Relaxed structures from a DFT study of Al on Ga's site next to Be on Ga's site in Ga2O3 (C2/m); on the Ga site with 6 O at 1.94 to 2.07 Å and the Ga site with 4 O at 1.84 to 1.87 Å

They can include metastable forms, forms that only their symmetry keeps from distorting, and reference structures, such as a clean host or a free molecule. Many lattices were held, and may come from another functional. Learned potentials proposed many of the starting structures, and made any amorphous part.

A supercell with the defect (1 Al, 1 Be, 66 Ga and 102 O atoms, charge -1), relaxed in r2SCAN:
170
Lattice="-3.3507 -4.5598 -11.2842 -1.3888 -12.1593 5.641 -10.8679 6.0797 -5.6454" pbc="T T T"
Ga -13.506 1.512 -15.29
O -13.064 -4.569 -13.49
O -13.053 -1.524 -13.495
O -13.055 1.517 -13.501
Ga -10.175 -3.037 -12.954
Ga -10.185 0.005 -12.966
O -9.181 -4.555 -12.651
O -9.187 -1.511 -12.662
Ga -13.404 -6.099 -12.336
Ga -13.41 -3.042 -12.333
Ga -13.416 0 -12.338
O -11.516 0.005 -11.653
O -11.513 -6.076 -11.647
O -5.385 -4.559 -11.641
O -11.515 -3.036 -11.65
O -13.565 -7.588 -10.938
O -7.445 -6.08 -10.905
O -13.567 -4.557 -10.927
O -7.444 -3.033 -10.92
O -13.577 -1.512 -10.927
Ga -11.688 -10.632 -10.267
Ga -11.679 -1.51 -10.25
Ga -11.671 1.539 -10.251
Ga -11.695 -7.597 -10.25
Ga -5.55 -6.083 -10.236
Ga -11.677 -4.564 -10.235
Ga -5.552 -3.044 -10.237
O -9.781 -7.594 -9.934
O -3.642 -6.092 -9.907
O -9.766 -4.558 -9.908
O -9.765 -1.499 -9.915
O -9.761 1.581 -9.924
Ga -8.776 -9.099 -9.588
Ga -8.779 -6.083 -9.579
Ga -8.778 -3.03 -9.605
Ga -8.788 0.045 -9.623
O -12.041 -12.152 -9.1
O -12.038 -9.119 -9.091
O -5.903 -7.607 -9.079
O -12.017 -6.083 -9.066
O -5.913 -4.564 -9.074
O -12.031 -3.03 -9.093
O -5.908 -1.52 -9.08
O -12.022 0.014 -9.09
O -12.02 3.058 -9.091
O -8.309 -12.14 -7.849
O -8.347 -9.04 -7.804
O -8.356 -6.144 -7.794
O -8.32 -3.065 -7.829
O -8.318 0.003 -7.847
Ga -5.438 -13.682 -7.302
Ga -5.439 -10.637 -7.304
Ga -11.552 -9.11 -7.318
Ga -5.481 -7.598 -7.29
Ga -11.534 -6.095 -7.281
Ga -5.458 -4.564 -7.292
Ga -11.565 -3.035 -7.318
Ga -5.434 -1.524 -7.305
Ga -11.565 0.003 -7.311
Ga -11.57 3.043 -7.312
O -4.45 -12.157 -7.006
O -10.573 -10.641 -7.028
O -4.457 -9.109 -7.008
O -10.529 -7.612 -7.006
O -4.46 -6.087 -7.009
O -10.578 -4.551 -7.028
O -4.448 -3.049 -7.012
O -10.572 -1.516 -7.021
O -10.577 1.523 -7.015
O -10.583 4.558 -7.001
Ga -8.67 -13.664 -6.686
Ga -8.67 -10.604 -6.694
Ga -2.531 -3.037 -6.686
Ga -8.663 -1.534 -6.688
Ga -8.667 1.533 -6.695
Al -8.699 -7.571 -6.607
Ga -8.696 -4.609 -6.622
O -6.781 -13.671 -6.001
O -6.786 -10.627 -6.007
O -12.89 -9.111 -6.013
O -6.842 -7.599 -6.017
O -12.906 -6.086 -6.016
O -6.792 -4.567 -5.989
O -6.772 -1.521 -6.002
O -6.771 1.519 -6.01
O -8.836 -12.142 -5.289
O -8.847 -9.062 -5.308
O -2.705 -4.56 -5.284
O -8.832 -3.047 -5.279
O -2.689 -1.525 -5.289
O -8.827 -0.011 -5.287
O -8.828 3.026 -5.299
O -8.91 -6.132 -5.244
Ga -6.948 -12.157 -4.602
Ga -6.955 -9.111 -4.609
Ga -13.008 -7.569 -4.591
Ga -7.049 -6.084 -4.574
Ga -6.944 -3.04 -4.596
Ga -6.936 0.001 -4.602
Ga -6.954 3.045 -4.619
O -5.034 -15.205 -4.269
O -5.039 -12.159 -4.275
O -5.041 -9.12 -4.282
O -5.076 -6.082 -4.273
O -11.11 -4.717 -4.262
O -5.029 -3.032 -4.272
O -11.152 -1.58 -4.276
O -5.022 0.003 -4.271
O -11.157 1.49 -4.272
O -11.125 -7.451 -4.25
Ga -4.033 -13.681 -3.996
Ga -4.042 -10.638 -3.984
Ga -10.191 -9.001 -4.002
Ga -4.062 -7.59 -3.982
Be -10.246 -6.09 -3.977
Ga -4.062 -4.571 -3.985
Ga -10.192 -3.158 -3.998
Ga -4.018 -1.517 -3.978
Ga -10.168 -0.049 -3.987
Ga -10.16 3.019 -3.994
O -7.299 -10.637 -3.448
O -7.277 -7.621 -3.428
O -7.285 -4.543 -3.427
O -7.284 -1.514 -3.437
O -7.29 1.523 -3.445
O -9.763 -6.085 -2.365
O -3.579 -13.683 -2.214
O -3.569 -10.643 -2.211
O -9.703 -9.12 -2.228
O -3.572 -7.605 -2.207
O -3.576 -4.563 -2.206
O -9.705 -3.044 -2.224
O -3.578 -1.522 -2.192
O -3.581 1.532 -2.199
Ga -6.825 -10.643 -1.675
Ga -6.812 -7.607 -1.662
Ga -6.816 -4.563 -1.66
Ga -6.819 -1.52 -1.662
O -5.83 -12.161 -1.377
O -5.824 -9.13 -1.367
O -5.824 -6.084 -1.359
O -11.968 -4.559 -1.359
O -5.827 -3.04 -1.368
Ga -10.041 -7.552 -1.161
Ga -10.036 -4.615 -1.162
Ga -3.917 -12.164 -1.042
Ga -3.914 -9.133 -1.037
Ga -3.919 -6.085 -1.041
Ga -3.927 -3.043 -1.032
Ga -3.922 0.004 -1.037
O -2.022 -9.128 -0.358
O -8.169 -7.591 -0.384
O -2.032 -6.086 -0.358
O -8.174 -4.573 -0.383
O -2.038 -3.046 -0.357
O -10.217 -6.082 0.314
O -4.073 -10.637 0.355
O -4.084 -7.606 0.362
O -4.091 -4.564 0.373
Ga -2.19 -7.619 1.047
Ga -2.198 -4.567 1.049
Ga -2.132 -10.673 1.053
O -6.425 -9.115 1.366
O -6.421 -6.064 1.376
Ga -5.41 -10.633 1.656
Ga -5.432 -7.591 1.659
O -2.622 -12.159 2.21
O -2.532 -9.143 2.201
O -2.552 -6.092 2.204
Ga -2.083 -12.159 3.962
